the gas-phase dissociation Zr(SiMe3)(OMe)3⁺ → Zr(OMe)3 + SiMe3⁺ was studied in ωB97M-V//ωB97X-D3(BJ) (remark: not checked against measurements), where its reaction energy for dissociation at 0 K equals 1.75 eV. Within r2SCAN, a Zn atom (neighbours O at 1.96, 2.00 and 2.02 Å; H at 1.65 Å; nearest metal Zn at 2.93 Å; 1.65 Å from the defect) at interstitial H (charge -1; as H on metal; nearest metals Zn at 1.7 Å, Zn at 1.7 Å, Zn at 3.2 Å, Ga at 3.3 Å and Ga at 3.3 Å) in amorphous Ga-Zn-O with Ga:Zn = 1:1 (remark: not checked against measurements; a learned potential made the glass; usually not the lowest form at this charge; without the cell's charged background, about 0.2 eV higher per unit of positive charge; with the core hole its sign may differ) is found to have an initial-state Zn 1s core-level binding energy shift relative to the Zn average in the defect-free film of 0.36 eV and a change in the atom's initial-state Zn 1s binding energy on introducing the defect of 0.51 eV. An ordered alloy with phosphorus at a site fraction x = 1/16 on the molybdenum sublattice of molybdenum in Im-3m (uncharged Mo15P ordered cell, symmetry Pm-3m, pulled along [100] under uniaxial stress) was studied in r2SCAN, where its bond length d of the most stretched Mo–Mo pair at a tensile strain of 0% equals 3.140 angstrom, its bond length d of the most stretched Mo–Mo pair at a tensile strain of 1% equals 3.171 angstrom, its bond length d of the most stretched Mo–Mo pair at a tensile strain of 2.5% equals 3.217 angstrom, its bond length d of the most stretched Mo–Mo pair at a tensile strain of 5% equals 3.296 angstrom, its bond length d of the most stretched Mo–Mo pair at a tensile strain of 7.5% equals 3.378 angstrom and its bond length d of the most stretched Mo–Mo pair at a tensile strain of 10% equals 3.463 angstrom. A nearest-neighbor Zr_Al–C_O pair in α-aluminum oxide in R-3c (q = +1, point group C1) was studied in PBEsol at r²SCAN's lattice, where its bond length r(C–O) at the defect centre (80-site cell, one-point Brillouin-zone sampling) equals 1.641 angstrom. The reaction O-SnBr3* + H2O → O-SnBr2(OH)* + HBr (co-reactant's ligand exchange; following O-H* + SnBr4 → O-SnBr3* + HBr; the grafted Sn is bonded to one O and one OH of the surface) on hydroxylated In2O3 (bixbyite) (111), 3.4 bridging OH/nm^2 (surface supercell of 1.78 nm²) was studied in transition-state theory on rev-vdW-DF2//r²SCAN+rVV10 (remark: r2SCAN+rVV10 missed its lab check on barriers; a higher saddle may lie on the way; a lower path may exist; the barrier may be largely the molecule's release from another site; the products lie above the transition state), where its log10(rate/s⁻¹) per free site from the gas at 1 Torr, 200 °C equals -1.9, its log10(rate/s⁻¹) per free site from the gas at 1 Torr, 300 °C equals -1.0, its log10(rate/s⁻¹) per free site from the gas at 1 Torr, 400 °C equals -0.3, its log10 of the rate constant in s⁻¹ from the adsorbed state at 100 °C equals -4.0, its log10 of the rate constant in s⁻¹ from the adsorbed state at 200 °C equals -0.2 and its log10 of the rate constant in s⁻¹ from the adsorbed state at 300 °C equals 2.2. The point defect Cl_C in 3C-silicon carbide in F-43m (spin-polarized, total moment 1 μB at charge state +2 and 0 μB at charge state +1) was studied in HSE06 (remark: such values missed their lab check), where its reorganisation energy λ for q = +2, starting at the q = +1 equilibrium geometry equals 0.12 eV, its dimensionless Huang–Rhys coupling constant S for the defect relaxing in charge state +2 from its charge +1 geometry equals 1.3, its effective phonon energy at charge +2, +2/+1 configuration coordinate equals 69 meV, its reorganisation energy λ for q = +1, starting at the q = +2 equilibrium geometry equals 0.12 eV, its dimensionless Huang–Rhys coupling constant S for the defect relaxing in charge state +1 from its charge +2 geometry equals 1.2 and its effective phonon energy at charge +1, +2/+1 configuration coordinate equals 67 meV. An O atom (bonded to 3 Ga; 3.04 Å from the defect) at interstitial H (charge -1; as H on metal; nearest metals Ga at 1.6 Å, Ga at 2.6 Å, Ga at 2.7 Å, Ga at 2.8 Å and Zn at 2.9 Å) in amorphous Ga-Zn-O with Ga:Zn = 5:1 was studied in r2SCAN (remark: such values missed their lab check; a learned potential made the glass; usually not the lowest form at this charge), where its ¹⁷O quadrupolar coupling constant C_Q equals 6.10 MHz and its asymmetry η_Q of the quadrupole coupling tensor equals 0.12. Within r²SCAN on r²SCAN+rVV10 geometries, a Si atom (in Cl3Si; bonded to 3 Cl, and to Al of the surface) of the adsorbed product of the step SiCl4 → SiCl3* + Cl* on bare Al(111) slab (coverage 0.91 × 10¹⁴ cm⁻²) (remark: the product may have lower forms) is found to have a ground-state Bader charge of Si of 1.54 e, a Bader atomic charge q(Si) in the core-hole final state, hole charge counted of 1.14 e and a number of electrons gained by the adsorbate on core-hole formation from Bader analysis, which overestimates the charge transfer of 0.62. An O atom (bonded to 1 In and 3 Zn at 1.98 to 2.10 Å) in amorphous In-Zn-O with In:Zn = 1:5 (pristine, quenched model 5) was studied in LAK on r²SCAN geometries (remark: such values missed their lab check; a learned potential made the glass; the sign means little, as η is near 1), where its ¹⁷O quadrupolar coupling constant C_Q equals 3.00 MHz. Within rev-vdW-DF2, adsorbed CH3NCH on Al-terminated NiAl(100) is found to have a Bader charge on the adsorbate (net) of -2.18 e, a Δφ on adsorption at 1.0 nm² per adsorbate of -0.32 eV and a harmonic ν_max of the adsorbate of 2982 1/cm. Within rev-vdW-DF2, the band of the antisymmetric deformation of CH3 bonded to Si (6 modes per cell) at the reacting site after the step O-H* + SiMe3(NMe2) → O-SiMe3* + HNMe2 on TiN(111) with 1 ML O in the next-layer N positions and H on one third of the O (simulation cell of 0.9 nm²) (remark: such values missed their lab check in r2SCAN+rVV10; an idealized termination; the product may have lower forms) is found to have an intensity-weighted mean harmonic frequency of 1426 1/cm. The band of the antisymmetric Mo-O stretch of O bonded to Hf and Mo (the higher in wavenumber of 2 such; 2 modes per cell) at the reacting site after the step O-H* + O-MoO2Cl* → (O)2MoO2* + HCl (earlier: MoO2Cl2 binds at O-H and loses Cl as HCl) on OH-covered monoclinic HfO2(-111) (2.3 terminal OH nm⁻², 2.3 bridging OH nm⁻²) (simulation cell of 1.3 nm²) was studied in r²SCAN+rVV10 (remark: not checked against measurements; other bonds also changed, which the equation doesn't show; the product may have lower forms), where its infrared band strength per cell for out-of-plane polarisation equals 4.6 km/mol. Within r²SCAN+rVV10//rev-vdW-DF2, H2 adsorbed on Ni/Si-terminated NiSi(111) precovered with 1.9 (EtCp) per nm² (1.54 nm² cell) (remark: the same calculation in rev-vdW-DF2 missed its lab check on clean surfaces) is found to have a ΔE_ads (negative for stable adsorption) of -0.08 eV. An In atom (neighbours O at 2.08, 2.08, 2.14, 2.18 and 2.29 Å; nearest metal In at 3.11 Å; 3.27 Å from the defect) at an O vacancy with one H 3.2 Å away (charge 0; as H on metal; the missing O was bonded to 4 In; the metals nearest to the vacant site are In at 1.9 Å, In at 2.0 Å, In at 2.4 Å, In at 3.8 Å and In at 3.8 Å) in amorphous In-Ga oxide (In:Ga = 3:1) was studied in LAK on r²SCAN geometries (remark: not checked against measurements; a learned potential made the glass; it may ionize in a larger cell; the isotropic part lacks core polarization; this form is never the stable one in HSE06), where its ¹¹⁵In hyperfine tensor average (A_xx + A_yy + A_zz)/3 equals 171 MHz, its smallest-magnitude principal value of the ¹¹⁵In hyperfine tensor equals 166 MHz, its middle eigenvalue of the In-115 hyperfine matrix (ordered by magnitude) equals 166 MHz and its A_max(¹¹⁵In) (hyperfine principal value of largest magnitude) equals 180 MHz. Within HSE06 on r²SCAN+rVV10 geometries, an isolated slab with 6 metal-atom layers built from bulk ferroelectric Pca21 ZrO2 in the (010) orientation (polar c axis, coverage of 2 HCl per 27 Å² on each face) (remark: not checked against measurements; the bare film is only metastable) is found to have a ΔE per adsorbed HCl with respect to the clean film (negative when adsorption is favored) of -1.622 eV. Within DD-PBE0 on HSE06 geometries, the point defect Pt_Ga in zincblende gallium arsenide in F-43m (charge +1, spin 1, about Cs symmetry, nucleus: As with 4 Ga at 2.45 to 2.46 Å, 6.16 Å from the atom with the most spin, mean of 2 alike) (remark: the ground state is unsure; sensitive to the k-mesh; rough, as it's sensitive to the k-mesh) is found to have a C_Q(⁷⁵As) of 9.47 MHz. Within r²SCAN+rVV10, a freestanding Hf0.5Zr0.5O2 membrane with (-111) faces and 6 cation layers, derived from the monoclinic P21/c polymorph (Hf and Zr in alternate planes, bare, doped with 1 Ce for Hf per 44 Å² cell, dopants in the outermost cation layer) (remark: not checked against measurements) is found to have a doping energy per Ce atom, fluorite CeO2 source and m-HfO2 sink of -0.171 eV per Ce and a doping-induced change in the vacuum level difference (dopant-side surface minus opposite surface) of -0.43 eV. the decomposition of surface-bound SiH2I2 to surface-bound SiH2I and I on Si-terminated PtSi(011) (b < a < c) bearing an F precoverage of 5.1 per nm² (A = 1.58 nm²) was studied in RPBE//rev-vdW-DF2 (remark: not checked against measurements; it may split as it lands), where its reaction energy E_rxn, non-interacting separate adsorbates equals 0.88 eV. Within ωB97X-D3(BJ), gaseous AsMe2(NEt2)⁺ (doublet, cation of: (diethylamino)dimethylarsine) is found to have a q_Hirshfeld(As) of 0.41 e, a sum of Hirshfeld atomic charges within each CH3 ligand of 0.09 e, a q_Hirshfeld(NEt2) of 0.40 e, a Hirshfeld spin density on As of 0.29, a Hirshfeld spin density on each methyl ligand of 0.06 and a Hirshfeld spin population of the diethylamido group of 0.59. The etch step H(g) → H (on its neighbour C), with the surface's C-C parted (the first reaction of H• near the C-C back bond of (*C)2(*CH)CH) on diamond(100)-(2×1), with one H on each dimer atom (1.01 nm² cell) was studied in transition-state theory on r²SCAN+rVV10 (remark: this method missed its lab check on barriers; another bond may react more easily; semilocal DFT tends to lower or remove radicals' barriers), where its log10(rate/s⁻¹) per free site, from the gas at 1 Torr and 25 °C equals -20.1, its log10(rate/s⁻¹) per free site, from the gas at 1 Torr and 250 °C equals -9.4 and its log10(rate/s⁻¹) per free site, from the gas at 1 Torr and 600 °C equals -3.8. Ge-substituted BAs (F-43m, As-site dopant fraction 6.25%, dopant concentration 2.3×10²¹ cm⁻³) (neutral dopants in a periodic supercell, undoped r2SCAN lattice parameters, without SOC) was studied in r2SCAN (remark: not checked against measurements), where its band velocity at E_F normalised to the undoped value after correction for band folding by the dopant array equals 0.99, its spectral weight of the band crossing E_F after unfolding equals 85 %, its projection of the band onto Ge atoms at the Fermi surface equals 9.1 % and its band weight on replaced host atom (undoped, at FS) equals 3.5 %. Ru(cymene)(chd) adsorbed on Ru(0001) precovered with 5.7 CO per nm² (1.59 nm² cell, chd: 1,3-cyclohexadiene, cymene: p-cymene) was studied in rev-vdW-DF2, where its smallest bond length between C of the adsorbate and Ru of the surface equals 2.27 angstrom, its length of the longest Ru-C bond within the adsorbed species equals 2.36 angstrom, its longest C-C bond length in the adsorbate equals 1.54 angstrom and its d_C–H of the adsorbed species equals 1.15 angstrom. MoCl5 on the OH/H-terminated Si0.5Ge0.5(100) surface (OH on each dimer's Si, H on its Ge, on alternate sides of the row) (adsorbed as the whole molecule, 0.82 per square nanometre) was studied in r²SCAN+rVV10 (remark: the gap nearly closes, so it's sensitive to the cell and method; one random arrangement of the alloy), where its E_c^nl contribution to E_ads equals -0.50 eV, its zero-point energy change upon adsorption (ΔZPE) equals 0.01 eV and its highest-frequency harmonic mode of the adsorbate equals 419 1/cm. Within scalar-relativistic Hartree-Fock, an isolated neutral Re–Os atom pair (lowest-lying state found, central collision (b = 0), energy in the centre-of-mass frame) (remark: not checked against measurements; lacks spin-orbit coupling, which matters here) is found to have a minimum approach distance at an energy of 10 eV of 1.706 angstrom, a minimum approach distance at an energy of 30 eV of 1.458 angstrom and a minimum approach distance at an energy of 100 eV of 1.214 angstrom. Within r2SCAN, a Zn atom (bonded to 5 O; 3.98 Å from the defect) at an O vacancy with one H 2.2 Å away (charge -1; as H on metal; the missing O was bonded to 1 In and 3 Zn; the metals nearest to the vacant site are Zn at 1.6 Å, In at 1.9 Å, Zn at 2.1 Å, Zn at 2.2 Å and Zn at 3.2 Å) in amorphous In-Zn-O with In:Zn = 1:3 (remark: such values missed their lab check; a learned potential made the glass; the structure isn't a minimum in HSE06; it may ionize in a larger cell; metals trap two of the electrons, and in HSE06 such forms are almost never as stable as charge +1) is found to have a nuclear quadrupole coupling constant C_Q of ⁶⁷Zn of 17.3 MHz and an asymmetry η_Q of the quadrupole coupling tensor of 0.39. an unsaturated bond on a Si atom bonded to three O atoms, close to the interface of SiO2 on Si0.75Ge0.25(001) strained to match Si (3.6 Å into the amorphous SiO2 from interface 2, total charge 0, reaction: Si• + H2O → Si-OH + H) was studied in HISS (remark: one path at one site in one model; the bonds that change differ from those named; the released atom ends up bonded, not free; not checked against measurements), where its barrier height for the reverse reaction equals 2.18 eV. the Si(OSiH3)(SiH3)2-H cluster (model of silicon's native oxide) with its Si-H bond oxidized by H2O2 and HF in aqueous solution (3 additional explicit water molecules, 1 M preassociated etchant, stepwise oxidation) was studied in LC-ωPBE-D3(BJ)/SMD//B3LYP-D4 (remark: this method missed its lab check), where its ΔG‡ at 25 °C (maximum rise in G from the reactants or any prior minimum) equals 127.8 kJ mol⁻¹ and its per-bond log10 TST rate (rate in s⁻¹) for 1 M preassociated etchant at T = 25 °C equals -9.6. An O atom (bonded to 2 Ga and 2 Zn; 3.20 Å from the defect) at an O vacancy holding two H (charge 0; as two H on metals; the missing O was bonded to 4 Zn; nearest metals Zn at 1.8 Å, Zn at 2.1 Å, Zn at 2.4 Å, Zn at 2.8 Å and Ga at 3.4 Å) in amorphous In-Ga-Zn-O (In:Ga:Zn = 1:3:6) was studied in LAK on r²SCAN geometries (remark: such values missed their lab check; a learned potential made the glass), where its ¹⁷O quadrupolar coupling constant C_Q equals 3.17 MHz. Within HSE06, a nearest-neighbor H_i–Ca_Ga pair in monoclinic gallium(III) oxide (charge +1, spin 1/2, on the Ga site with 6 O at a mean 2.00 Å, about C1 symmetry, nucleus: O with 2 Ga at 1.90 to 2.07 Å and 1 Ca at 2.31 Å, with the most spin) is found to have a ¹⁷O HFC principal value A_ii (lowest in magnitude) of 68.3 MHz, an intermediate-magnitude principal value of the ¹⁷O hyperfine tensor of 71.3 MHz, a ¹⁷O principal hyperfine coupling constant (largest in magnitude) of -307 MHz and a core-polarization contribution to the ¹⁷O isotropic hyperfine coupling constant of 107 MHz. Within r2SCAN, an unsupported (0001) film with a thickness of 0.66 nm, made of hexagonal tantalum disilicide in P6222 (thickness of 3 atomic planes) is found to have a density of states at the Fermi level of 0.956 states/(eV atom). An ordered monolayer of the carboxylic acid C8H8O2 (R-COOH → RCOO* + ½ H2, R = benzyl) on adsorbate-free Pt(111) surface (Γ = 5 molecules nm⁻², 2/cell) was studied in rev-vdW-DF2 (remark: not checked against measurements), where its reaction energy per molecule relative to the uncoated surface and gas-phase molecules (negative = favorable) equals -0.53 eV, its area-normalized reaction energy with respect to the uncoated substrate and the vapor (negative values favorable) equals -2.7 eV/nm² and its surface work function prior to functionalisation equals 5.99 eV. Within HSE06, the point defect Ge_Ga in cubic ordered Ga0.75Al0.25P in P-43m (ordered structure, atoms exchanged with the bulk elements) (remark: not checked against measurements) is found to have a midgap formation energy of 1.18 eV, a lowest-formation-energy charge state at midgap of 1 e, a formation energy (charge +1, Fermi level at VBM) of 0.04 eV and a formation energy (charge 0, Fermi level at VBM) of 2.10 eV.